PBEsol predicts that TaVO5 [P2/m] has an E_form of -2.5 eV atom⁻¹.

PET-MAD-S 1.6 (machine-learned potential) gives RuIrGe [P63/mmc] an E_form of 0.1 eV atom⁻¹.

WC predicts that Li16Ta2As8O [R-3] (remark: doubtful: it includes the strain energy of another functional's geometry) has an E_form of -0.8 eV atom⁻¹.

MACE-MPA-0 (machine-learned potential) predicts that Sr2HfSnO6 [C2/m] has an E_form of -3.0 eV atom⁻¹.

PET-MAD-S 1.6 (machine-learned potential) predicts that Pb7C3Ge4 [R3m] has an E_form of 0.9 eV atom⁻¹.

LAK predicts that GaAl2N3 [Cm] (Cm site ordering, fraction of unlike pairs = 44%) (remark: doubtful: it includes the strain energy of another functional's geometry) has an E_form of -1.3 eV atom⁻¹.

PET-OMat-S (machine-learned potential) gives NiCr2Se4 [Fd-3m] an E_form of -0.4 eV atom⁻¹.

r²SCAN+D3(BJ) gives MgSn2ZnO4 [P4mm] an E_form of -1.7 eV atom⁻¹.

PBE gives HfZr3Si3Ge [Pm] an E_form of -0.9 eV atom⁻¹.

PBEsol gives MgCdZn2O4 [Ima2] an E_form of -1.6 eV atom⁻¹.

PBEsol predicts that PtPdAu2 [P2/m] has an E_form of 0.0 eV atom⁻¹.

PBEsol gives Lu2ScTl9 [P-3m1] (remark: doubtful: it includes the strain energy of another functional's geometry) an E_form of -0.2 eV atom⁻¹.